r²SCAN+rVV10 gives C7H6N4 [No. 14] an n-type DOS effective mass of 5.0 m₀, an effective density of states in the conduction band at room temperature of 2.8e+20 cm^-3, an energy separation between the two lowest conduction bands of 0.00 eV, an effective hole mass of 3.7 m₀, a DOS effective mass m*_DOS (holes) of 7.1 m₀ and a valence-band effective DOS at room temperature of 4.8e+20 cm^-3.
r²SCAN+rVV10 gives Cs3AgHg2Cl8 [No. 164] an n-type DOS effective mass of 0.45 m₀, an effective density of states in the conduction band at room temperature of 7.7e+18 cm^-3, an energy separation between the two lowest conduction bands of 0.84 eV, an effective hole mass of 2.5 m₀, a DOS effective mass m*_DOS (holes) of 11 m₀ and a valence-band effective DOS at room temperature of 8.8e+20 cm^-3.
DFT-r2SCAN predicts that LaC2BrO6 [No. 15] has an n-type DOS effective mass of 13 m₀, an effective density of states in the conduction band at room temperature of 1.1e+21 cm^-3, an energy separation between the two lowest conduction bands of 0.00 eV, an effective hole mass of 22 m₀, a DOS effective mass m*_DOS (holes) of 20 m₀ and a valence-band effective DOS at room temperature of 2.3e+21 cm^-3.
DFT-r2SCAN gives monoclinic Ba2BiSbO6 an n-type DOS effective mass of 0.48 m₀, an effective density of states in the conduction band at room temperature of 8.3e+18 cm^-3, an energy separation between the two lowest conduction bands of 2.26 eV, an effective hole mass of 0.79 m₀, a DOS effective mass m*_DOS (holes) of 2.1 m₀ and a valence-band effective DOS at room temperature of 7.7e+19 cm^-3.
r²SCAN+U+rVV10 gives MnCl2·H2O [No. 62] an n-type DOS effective mass of 4.4 m₀, an effective density of states in the conduction band at room temperature of 2.4e+20 cm^-3, a separation between the lowest conduction band and the next one of the same spin of 0.23 eV, an effective hole mass of 2.0 m₀, a DOS effective mass m*_DOS (holes) of 4.9 m₀ and a valence-band effective DOS at room temperature of 2.7e+20 cm^-3.
DFT-r2SCAN gives zircon-type TbAsO4 an n-type DOS effective mass of 0.46 m₀, an effective density of states in the conduction band at room temperature of 7.9e+18 cm^-3, an energy separation between the two lowest conduction bands of 1.90 eV, an effective hole mass of 3.1 m₀, a DOS effective mass m*_DOS (holes) of 6.0 m₀ and a valence-band effective DOS at room temperature of 3.6e+20 cm^-3.
DFT-r2SCAN predicts that edenharterite (TlPbAs3S6) has an n-type DOS effective mass of 3.1 m₀, an effective density of states in the conduction band at room temperature of 1.4e+20 cm^-3, an energy separation between the two lowest conduction bands of 0.00 eV, an effective hole mass of 4.3 m₀, a DOS effective mass m*_DOS (holes) of 6.1 m₀ and a valence-band effective DOS at room temperature of 3.8e+20 cm^-3.
r²SCAN+rVV10 predicts that SrAg2CuCl6 [P1] has an n-type DOS effective mass of 16 m₀, an effective density of states in the conduction band at room temperature of 1.6e+21 cm^-3, a separation between the lowest conduction band and the next one of the same spin of 2.66 eV, an effective hole mass of 6.6 m₀, a DOS effective mass m*_DOS (holes) of 8.0 m₀ and a valence-band effective DOS at room temperature of 5.7e+20 cm^-3.
r²SCAN+rVV10 predicts that Cs2MnSiSe4 [No. 70] has an n-type DOS effective mass of 1.4 m₀, an effective density of states in the conduction band at room temperature of 4.3e+19 cm^-3, a separation between the lowest conduction band and the next one of the same spin of 0.00 eV, an effective hole mass of 9.6 m₀, a DOS effective mass m*_DOS (holes) of 7.1 m₀ and a valence-band effective DOS at room temperature of 4.7e+20 cm^-3.
r²SCAN+rVV10 predicts that C7H9N [Fdd2] has an n-type DOS effective mass of 5.6 m₀, an effective density of states in the conduction band at room temperature of 3.4e+20 cm^-3, an energy separation between the two lowest conduction bands of 0.00 eV, an effective hole mass of 3.8 m₀, a DOS effective mass m*_DOS (holes) of 14 m₀ and a valence-band effective DOS at room temperature of 1.3e+21 cm^-3.
DFT-r2SCAN gives TlSrRhF6 [Imma] an n-type DOS effective mass of 3.8 m₀, an effective density of states in the conduction band at room temperature of 1.8e+20 cm^-3, an energy separation between the two lowest conduction bands of 0.98 eV, an effective hole mass of 5.9 m₀, a DOS effective mass m*_DOS (holes) of 4.9 m₀ and a valence-band effective DOS at room temperature of 2.7e+20 cm^-3.
r²SCAN+rVV10 gives C7H8N2O [P21] an n-type DOS effective mass of 3.6 m₀, an effective density of states in the conduction band at room temperature of 1.7e+20 cm^-3, an energy separation between the two lowest conduction bands of 0.12 eV, an effective hole mass of 3.6 m₀, a DOS effective mass m*_DOS (holes) of 5.6 m₀ and a valence-band effective DOS at room temperature of 3.3e+20 cm^-3.